Crystal & System & Theory & Remark & Result \\
\hline
α-cristobalite SiO2(101) surface with 4.9 single silanol groups per nm² & C atom (in C5H13O2Si; bonded to 3 H and C) of the adsorbed product of the step O-H* + Si(nPr)(OMe)3 → O-Si(nPr)(OMe)2* + MeOH, coverage 0.61 × 10¹⁴ cm⁻² & r2SCAN+rVV10 & the product may have lower forms & bond distance R(C–H) 1.09 Å; C–C bond length 1.52 Å; height relative to the topmost heavy atom of the surface before adsorption 1.3 Å \\
bare Si(100) slab with p(2×2) dimer buckling & C atom (in C2H5; bonded to 3 H and C) of reacted GaEt3 (split into C4H10Ga (on Si) and C2H5 (on Si)), coverage 0.85 × 10¹⁴ cm⁻² & r2SCAN+rVV10 & other products may be lower & bond distance R(C–H) 1.09 Å; C–C bond length 1.53 Å; height relative to the topmost heavy atom of the surface before adsorption 1.5 Å \\
Ir(111), with a quarter layer of O in fcc hollows (2×2) & C atom (in C2H5Zn; bonded to 2 H, C and Zn) of reacted ZnEt2 (split into C2H5Zn (on Ir) and C2H5 (on Ir)), coverage 0.98 per nm² & r2SCAN+rVV10 & other products may be lower & bond distance R(C–H) 1.09 Å; C–C bond length 1.53 Å; bond distance R(C–Zn) 1.94 Å; height relative to the topmost heavy atom of the surface before adsorption 2.7 Å \\
Ru(0001) (clean surface) & C atom (bonded to 3 H and Si; one of 3 alike) of intact adsorbed SiMe3(NMe2), coverage 0.99 × 10¹⁴ cm⁻² & r2SCAN+rVV10 & - & bond distance R(C–H) 1.09 Å; bond distance R(C–Si) 1.88 Å; height relative to the topmost heavy atom of the surface before adsorption 5.2 Å \\